Computed values

According to Hartree-Fock, MgTiN2 in Pnma has a theoretical smallest direct gap of 8.990 eV.